DFT results

compound & space group & system & theory & remark & result \\
\hline
Al-Ti compound Al3Ti & I4/mmm, #139 & O-vacancy pair (O_i–V_Al), vacancy on the 2b Al site, in a hole beside the vacant site, D022 structure & r²SCAN & not checked against measurements & formation energy relative to the most stable O site in the extreme Al-rich limit, where a native defect has zero formation energy 1.86 eV; formation energy relative to the most stable O site in the extreme Ti-rich limit, where a native defect has zero formation energy 0.68 eV; relative formation energy of O (most stable site = 0) at chemical potentials midway between the two limits 1.01 eV \\
HfSi2 (hafnium silicide) & Cmcm, #63 & O-vacancy pair (O_i–V_Si), vacancy on the 4c Si site whose nearest neighbor is Si at 2.58 Å & PBEsol & not checked against measurements & formation energy relative to the most stable O site in the extreme Hf-rich limit, where a native defect has zero formation energy 0.78 eV; formation energy relative to the most stable O site in the extreme Si-rich limit, where a native defect has zero formation energy 1.66 eV; relative formation energy of O (most stable site = 0) at chemical potentials midway between the two limits 0.78 eV \\
LaSi2 (lanthanum silicide) & I4_1/amd, #141 & O-vacancy pair (O_i–V_La) & RPBE & not checked against measurements; probably only metastable against splitting into two defects & formation energy relative to the most stable O site in the extreme La-rich limit, where a native defect has zero formation energy 2.54 eV; formation energy relative to the most stable O site in the extreme Si-rich limit, where a native defect has zero formation energy 0.17 eV; relative formation energy of O (most stable site = 0) at chemical potentials midway between the two limits 1.29 eV \\
Al-Ni compound Al3Ni & Pnma, #62 & O-vacancy pair (O_i–V_Ni) & r²SCAN & not checked against measurements; a lower pair with a displaced host atom isn't counted & formation energy relative to the most stable O site in the extreme Al-rich limit, where a native defect has zero formation energy 0.00 eV; formation energy relative to the most stable O site in the extreme Ni-rich limit, where a native defect has zero formation energy 1.03 eV; relative formation energy of O (most stable site = 0) at chemical potentials midway between the two limits 0.05 eV \\
Cu-Al compound CuAl2 & I4/mcm, #140 & O-vacancy pair (O_i–V_Al) & r²SCAN & not checked against measurements & formation energy relative to the most stable O site in the extreme Cu-rich limit, where a native defect has zero formation energy 0.78 eV; formation energy relative to the most stable O site in the extreme Al-rich limit, where a native defect has zero formation energy 1.22 eV; relative formation energy of O (most stable site = 0) at chemical potentials midway between the two limits 1.00 eV \\
ZrSi2 (zirconium silicide) & Cmcm, #63 & oxygen displaced off-center from the silicon lattice site, the 4c Si site whose nearest neighbor is Si at 2.39 Å & r²SCAN & not checked against measurements & formation energy relative to the most stable O site in the extreme Si-rich limit, where a native defect has zero formation energy 1.20 eV \\